First-principles data

Within Eliashberg theory (on r²SCAN's linear response, with PBEsol's spin-orbit correction), TaMoN [P4/nmm] is found to have a Sommerfeld constant from r2SCAN with any spin-orbit coupling correction included of 2.14 mJ/(mol K²), a r2SCAN superconducting critical temperature from the anisotropic Eliashberg equations with any spin–orbit coupling (SOC) correction applied of 5.2 K, an EPC constant λ of 0.40, a r2SCAN-based isotropic Migdal–Eliashberg critical temperature corrected for spin-orbit interaction where applicable of 0.4 K, a r2SCAN Fermi-surface spread of the superconducting gap Δk, including any spin-orbit correction of 248 % and a clean-limit London penetration depth (r2SCAN, with any spin-orbit correction) of 43 nm. Within r²SCAN with the coupling to phonons, Zr3Ru [I-42m] (spin-orbit: if heavy) is found to have a Sommerfeld constant from r2SCAN with any spin-orbit coupling correction included of 24.79 mJ/(mol K²). Within r²SCAN with the coupling to phonons, Y2NiP2 [P6_3/mmc, No. 194] is found to have a Sommerfeld constant from r2SCAN with any spin-orbit coupling correction included of 4.85 mJ/(mol K²). Ti3C2N [Immm, No. 71] was studied in r²SCAN with the coupling to phonons, where its Sommerfeld constant from r2SCAN with any spin-orbit coupling correction included equals 4.84 mJ/(mol K²). Within r²SCAN with the coupling to phonons, Ca2Pd4As3 [I-4m2, No. 119] is found to have a Sommerfeld constant from r2SCAN with any spin-orbit coupling correction included of 11.67 mJ/(mol K²). Sc5Ru3 [P6_3/mcm, No. 193] was studied in r²SCAN with the coupling to phonons, where its Sommerfeld constant from r2SCAN with any spin-orbit coupling correction included equals 18.85 mJ/(mol K²). Within Eliashberg theory (on r²SCAN's linear response, with PBEsol's spin-orbit correction), BaMg5Sn2 [Immm, No. 71] is found to have a Sommerfeld constant from r2SCAN with any spin-orbit coupling correction included of 6.21 mJ/(mol K²), a r2SCAN superconducting critical temperature from the anisotropic Eliashberg equations with any spin–orbit coupling (SOC) correction applied of 0.0 K, an EPC constant λ of 0.28, an isotropic Migdal–Eliashberg critical temperature of 0.0 K, a λep⟨(ħω)²⟩ in r²SCAN, including any correction for spin–orbit coupling of 91 meV² and an ω_log (r2SCAN, with any SOC correction) of 14.2 meV. Zr4NiP [P4/mcc, No. 124] was studied in r²SCAN with the coupling to phonons, where its Sommerfeld constant from r2SCAN with any spin-orbit coupling correction included equals 18.07 mJ/(mol K²). Within Eliashberg theory (on r²SCAN's linear response, with PBEsol's spin-orbit correction), La3Mg7Sn4 [C2/m] is found to have a Sommerfeld constant from r2SCAN with any spin-orbit coupling correction included of 10.57 mJ/(mol K²), a r2SCAN superconducting critical temperature from the anisotropic Eliashberg equations with any spin–orbit coupling (SOC) correction applied of 0.0 K, an EPC constant λ of 0.20, a r2SCAN-based isotropic Migdal–Eliashberg critical temperature corrected for spin-orbit interaction where applicable of 0.0 K, a λep⟨(ħω)²⟩ in r²SCAN, including any correction for spin–orbit coupling of 51 meV² and a logarithmic average phonon frequency ω_log of 12.0 meV. NbPt2 [Immm, No. 71] was studied in Eliashberg theory (on r²SCAN's linear response, with PBEsol's spin-orbit correction), where its Sommerfeld constant from r2SCAN with any spin-orbit coupling correction included equals 5.42 mJ/(mol K²), its r2SCAN superconducting critical temperature from the anisotropic Eliashberg equations with any spin–orbit coupling (SOC) correction applied equals 0.8 K, its EPC constant λ equals 0.44, its r2SCAN-based isotropic Migdal–Eliashberg critical temperature corrected for spin-orbit interaction where applicable equals 0.6 K, its clean-limit London penetration depth (r2SCAN, with any spin-orbit correction) equals 39 nm and its ξ0 (clean limit, r2SCAN + any SOC correction) equals 1021 nm. TbCoSi2 [Cmcm, No. 63] was studied in r²SCAN with the coupling to phonons, where its Sommerfeld constant from r2SCAN with any spin-orbit coupling correction included equals 5.91 mJ/(mol K²). Within r²SCAN with the coupling to phonons, CaY3In4 [R-3m, No. 166] is found to have a Sommerfeld constant from r2SCAN with any spin-orbit coupling correction included of 14.97 mJ/(mol K²). Within Eliashberg theory (on r²SCAN's linear response, with PBEsol's spin-orbit correction), epsilon-Hf3N2 is found to have a Sommerfeld constant from r2SCAN with any spin-orbit coupling correction included of 3.76 mJ/(mol K²), a r2SCAN superconducting critical temperature from the anisotropic Eliashberg equations with any spin–orbit coupling (SOC) correction applied of 0.0 K, an EPC constant λ of 0.32, an isotropic Migdal–Eliashberg critical temperature of 0.0 K, a λep⟨(ħω)²⟩ in r²SCAN, including any correction for spin–orbit coupling of 428 meV² and an ω_log (r2SCAN, with any SOC correction) of 24.6 meV. Within Eliashberg theory (on r²SCAN's linear response, with PBEsol's spin-orbit correction), Pb3Sb8 [R-3m, No. 166] is found to have a Sommerfeld constant from r2SCAN with any spin-orbit coupling correction included of 5.94 mJ/(mol K²), a r2SCAN superconducting critical temperature from the anisotropic Eliashberg equations with any spin–orbit coupling (SOC) correction applied of 0.0 K, an EPC constant λ of 0.33, an isotropic Migdal–Eliashberg critical temperature of 0.0 K, a λep⟨(ħω)²⟩ in r²SCAN, including any correction for spin–orbit coupling of 30 meV² and an ω_log (r2SCAN, with any SOC correction) of 6.9 meV. AlZr3N2 [P6_3/mmc, No. 194] was studied in r²SCAN with the coupling to phonons, where its Sommerfeld constant from r2SCAN with any spin-orbit coupling correction included equals 7.82 mJ/(mol K²). Within Eliashberg theory (on r²SCAN's linear response, with PBEsol's spin-orbit correction), Sr2Au3As [Fmmm, No. 69] is found to have a Sommerfeld constant from r2SCAN with any spin-orbit coupling correction included of 6.91 mJ/(mol K²), a r2SCAN superconducting critical temperature from the anisotropic Eliashberg equations with any spin–orbit coupling (SOC) correction applied of 0.5 K, an EPC constant λ of 0.46, a r2SCAN-based isotropic Migdal–Eliashberg critical temperature corrected for spin-orbit interaction where applicable of 0.4 K, a clean-limit London penetration depth (r2SCAN, with any spin-orbit correction) of 82 nm and a ξ0 (clean limit, r2SCAN + any SOC correction) of 1142 nm.